{"formula": "HgTe", "sg": "F-43m", "case": "-1.2% biaxial strain in the (001) plane", "xc": "rVV10", "strain energy [meV/atom]": 0.898, "average in-plane stress (tensile positive) [GPa]": -0.336}
{"formula": "AgTlGeF6", "sg": "P312", "case": "-4.5% biaxial strain in the (0001) plane", "xc": "r2SCAN meta-GGA", "strain energy [meV/atom]": 15.29, "average in-plane stress (tensile positive) [GPa]": -2.968}
{"formula": "Sc2SbAsO6", "sg": "R3m", "case": "-0.8% biaxial strain in the (10-10) plane", "xc": "r2SCAN meta-GGA", "strain energy [meV/atom]": 0.773, "average in-plane stress (tensile positive) [GPa]": -1.051}
{"formula": "ZrIrSb", "sg": "F-43m", "case": "-3.6% biaxial strain in the (001) plane, other dimensions held", "xc": "PET-OMat-S+D3(BJ) (machine-learned potential)", "strain energy [meV/atom]": 67.77, "average in-plane stress (tensile positive) [GPa]": -15.99}
{"formula": "Zn4SSe2Te", "sg": "I-42m", "case": "-3% uniaxial strain along [001]", "xc": "DFT-LDA", "strain energy [meV/atom]": 3.337, "longitudinal stress in uniaxial tension (+) or compression (−) [GPa]": -1.487}
{"formula": "B1 sodium chloride", "case": "+1.6% biaxial strain in the (110) plane", "xc": "WC", "strain energy [meV/atom]": 1.313, "average in-plane stress (tensile positive) [GPa]": 0.747}
{"formula": "2H-tungsten diselenide", "sg": "P6_3/mmc", "case": "+3% uniaxial strain along [11-20]", "xc": "PET-OMAD-S+D3(BJ) (machine-learned potential)", "strain energy [meV/atom]": 9.783, "longitudinal stress in uniaxial tension (+) or compression (−) [GPa]": 5.496}
{"formula": "CaZnGa2Al", "sg": "I-4m2", "case": "+3% biaxial strain in the (001) plane", "xc": "HISS", "remark": "doubtful", "strain energy [meV/atom]": 15.45}
{"formula": "InGaSSe", "sg": "P6_3mc", "case": "+1.5% shear strain between [1-100] and [0001]", "xc": "MACE-MPA-0+D3(BJ) (machine-learned potential)", "strain energy [meV/atom]": 0.195, "shear component of the stress tensor [GPa]": 0.159}
{"formula": "Pb2AlTaO6", "sg": "Fm-3m", "case": "-1% biaxial strain in the (001) plane", "xc": "DFT-LDA", "strain energy [meV/atom]": 2.704, "average in-plane stress (tensile positive) [GPa]": -3.618}
{"formula": "Mg3Zn2O5", "sg": "I4/mmm", "case": "+3.6% shear strain between [001] and [100]", "xc": "DFT (PBEsol)", "strain energy [meV/atom]": 4.424, "shear component of the stress tensor [GPa]": 4.134}
{"formula": "Ge2Si", "sg": "P-3m1", "case": "-0.75% biaxial strain in the (0001) plane", "xc": "GFN1-xTB (tight binding)", "strain energy [meV/atom]": 1.303, "average in-plane stress (tensile positive) [GPa]": -1.212}
{"formula": "Ag2P2O7", "sg": "C2/m", "case": "+2.25% shear strain between [001] and [010]", "xc": "MACE-MPA-0 (machine-learned potential)", "strain energy [meV/atom]": 0.631, "shear component of the stress tensor [GPa]": 0.654}
{"formula": "CdHgSeTe", "sg": "Pm", "case": "+0.8% uniaxial strain along [001]", "xc": "Stillinger-Weber (force field)", "strain energy [meV/atom]": 0.333, "longitudinal stress in uniaxial tension (+) or compression (−) [GPa]": 0.442}
{"formula": "W3MoS4Te4", "sg": "P3m1", "case": "-3% biaxial strain in the (0001) plane", "xc": "rVV10", "strain energy [meV/atom]": 25.93, "average in-plane stress (tensile positive) [GPa]": -6.530}
{"formula": "IGZO", "sg": "R3m", "case": "-4.5% uniaxial strain along [11-20]", "xc": "r2SCAN+D3(BJ)", "strain energy [meV/atom]": 13.40, "longitudinal stress in uniaxial tension (+) or compression (−) [GPa]": -8.382}
{"formula": "SbNO", "sg": "Cc", "case": "+1% biaxial strain in the (001) plane", "xc": "DFT (PBEsol)", "strain energy [meV/atom]": 0.310, "average in-plane stress (tensile positive) [GPa]": 0.251}
{"formula": "Ba2CaO3", "sg": "C2/c", "case": "+3.6% shear strain between [001] and [010]", "xc": "PET-OMAD-S+D3(BJ) (machine-learned potential)", "strain energy [meV/atom]": 2.027, "shear component of the stress tensor [GPa]": 0.966}
{"formula": "hexagonal-diamond germanium", "sg": "P6_3/mmc", "case": "+1% uniaxial strain along [1-100]", "xc": "MACE-MPA-0 (machine-learned potential)", "strain energy [meV/atom]": 0.871, "longitudinal stress in uniaxial tension (+) or compression (−) [GPa]": 1.183}
{"formula": "In6NP4As", "sg": "R3", "case": "-1% biaxial strain in the (0001) plane", "xc": "DFT-LDA", "strain energy [meV/atom]": 2.224, "average in-plane stress (tensile positive) [GPa]": -1.576}
{"formula": "V2MoO8", "sg": "Cmm2", "case": "-1% biaxial strain in the (001) plane", "xc": "DFT (PBEsol)", "strain energy [meV/atom]": 2.544, "average in-plane stress (tensile positive) [GPa]": -3.066}
{"formula": "FeCo2AlC", "sg": "P4/mmm", "case": "+1% biaxial strain in the (100) plane", "xc": "HSE06 hybrid DFT", "remark": "doubtful: the reference from which the result counts may be unsound", "strain energy [meV/atom]": -28.46, "average in-plane stress (tensile positive) [GPa]": 0.944}
{"formula": "GaAlAsSb", "sg": "Pmm2", "case": "-2.4% biaxial strain in the (001) plane, other dimensions held", "xc": "MACE-MPA-0 (machine-learned potential)", "strain energy [meV/atom]": 12.25, "average in-plane stress (tensile positive) [GPa]": -3.268}
{"formula": "β-cristobalite SiO2", "sg": "I-42d", "case": "-2% uniaxial strain along [110]", "xc": "r2SCAN+rVV10", "strain energy [meV/atom]": 1.418, "longitudinal stress in uniaxial tension (+) or compression (−) [GPa]": -0.970}
{"formula": "AcHgO6I", "sg": "P312", "case": "+3% biaxial strain in the (10-10) plane", "xc": "DFT (PBEsol)", "strain energy [meV/atom]": 9.501, "average in-plane stress (tensile positive) [GPa]": 3.230}
{"formula": "Ir3Ga2Al", "sg": "P4/mmm", "case": "+0.75% biaxial strain in the (001) plane", "xc": "HSE06 hybrid DFT", "strain energy [meV/atom]": 1.877, "average in-plane stress (tensile positive) [GPa]": 3.050}
{"formula": "SrPdH6", "sg": "R-3m", "case": "-0.75% uniaxial strain along [0001]", "xc": "OFR2", "strain energy [meV/atom]": 0.134, "longitudinal stress in uniaxial tension (+) or compression (−) [GPa]": -0.406}
{"formula": "monoclinic BaBiO3", "sg": "C2/m", "case": "-1% biaxial strain in the (001) plane", "xc": "r2SCAN meta-GGA", "strain energy [meV/atom]": 1.823, "average in-plane stress (tensile positive) [GPa]": -1.805}
{"formula": "PtNiCuAl3", "sg": "P3m1", "case": "+1.2% uniaxial strain along [1-100]", "xc": "r2SCAN+rVV10", "remark": "doubtful", "strain energy [meV/atom]": 0.509}
{"formula": "La3Tl3S3TeSe2", "sg": "Cm", "case": "+3.6% shear strain between [100] and [010]", "xc": "r2SCAN meta-GGA", "strain energy [meV/atom]": 2.998, "shear component of the stress tensor [GPa]": 0.835}
{"formula": "CuGaSeTe", "sg": "I2_12_12_1", "case": "+2.4% biaxial strain in the (100) plane, other dimensions held", "xc": "vdW-DF3-opt2", "strain energy [meV/atom]": 8.620, "average in-plane stress (tensile positive) [GPa]": 2.705}
{"formula": "Ga4TeSeS2", "sg": "Cm", "case": "+1% biaxial strain in the (100) plane", "xc": "r2SCAN+D3(BJ)", "strain energy [meV/atom]": 1.801, "average in-plane stress (tensile positive) [GPa]": 1.138}